When a sheet of ZrAsBr (+4% biaxial strain in its plane) is calculated with PET-MAD-S 1.6 (machine-learned potential), the energy relative to the unstrained cell is 23.65 meV/atom and the mean in-plane stress, positive in tension is 2.037 N/m.
We ran PET-OMAD-S (machine-learned potential) on a free-standing 2D crystal of Ti4S4Te3Se (+2.4% in-plane biaxial strain) and found that its energy relative to the unstrained cell is 9.029 meV/atom and its mean in-plane stress, positive in tension is 1.636 N/m.